Computed values

DD-PBE0 on HSE06 geometries predicts that an Al monovacancy in alpha-aluminium oxide (charge 0, spin 3/2, about C3 symmetry, nucleus: Al with 6 O at 1.84 to 1.99 Å, 1.87 Å from the atom with the most spin, mean of 3 alike) (remark: the ground state is unsure) has a ²⁷Al nuclear quadrupole coupling constant (NQCC) of -2.26 MHz and a site spin magnetisation (Voronoi-cell integration) of -0.005 electrons.

DD-PBE0 on HSE06 geometries predicts that C on N's site next to a vacancy of N in wurtzite AlN (P63mc) (charge -1, spin 1/2, about Cs symmetry, nucleus: Al with 2 N at 1.90 Å and 1 C at 1.92 Å, 3.15 Å from the atom with the most spin) has a ²⁷Al nuclear quadrupole coupling constant (NQCC) of 12.5 MHz and a site spin magnetisation (Voronoi-cell integration) of 0.141 electrons.